First-principles data

ScAl (Pm-3m), substitutional Pt on the Al site, chemical-potential range limited by precipitation of the pure elements or by vacancies forming spontaneously, without other compounds as competing phases; PBEsol on r²SCAN geometries (remark: not checked against measurements); Pt impurity formation energy in the Sc-rich limit, referenced to bulk Pt: -2.16 eV; Pt impurity formation energy in the Al-rich limit, referenced to bulk Pt: -1.23 eV
ditantalum nitride (P-31m), substitutional Zr on the Ta site; r²SCAN (remark: not checked against measurements); Zr impurity formation energy, referenced to bulk Zr and bulk Ta: -0.62 eV
trimolybdenum silicide (Pm-3n), substitutional Ru on the Mo site; PBEsol on r²SCAN geometries (remark: not checked against measurements); Ru impurity formation energy, referenced to bulk Ru and bulk Mo: 0.58 eV
titanium disilicide (Cmcm), substitutional Ru on the Si site, lowest-energy inequivalent site; PBEsol on r²SCAN geometries (remark: not checked against measurements); Ru impurity formation energy, referenced to bulk Ru and bulk Si: 0.21 eV
titanium monosilicide (Pnma), substitutional Y on the Si site; optB86b-vdW on r²SCAN geometries (remark: not checked against measurements); Y impurity formation energy, referenced to bulk Y and bulk Si: 4.40 eV
TiAlN2 (I4_1/amd), substitutional Ir on the Al site, alloy with ordered site occupancies; RPBE on r²SCAN geometries (remark: not checked against measurements); Ir impurity formation energy, referenced to bulk Ir and bulk Al: 4.72 eV
vanadium nitride (P-6m2), substitutional Cr on the vanadium site; r²SCAN (remark: not checked against measurements); Cr impurity formation energy, referenced to bulk Cr and bulk V: 1.38 eV
an extra Be atom in porous organosilicate glass (SiCOH) with two methyl groups to three Si, charge 0, mean over cells' lowest sites; DD-PBE0 on r²SCAN geometries (remark: not checked against measurements; the glass is a bond-switching model); E_sol (ref. free Be atom): -3.05 eV